Computed values

1. orthorhombic ordered Ta0.5Nb1.5C (Pmc2_1): r²SCAN mean distance from Ta to its 3 nearest neighbours 2.191 Å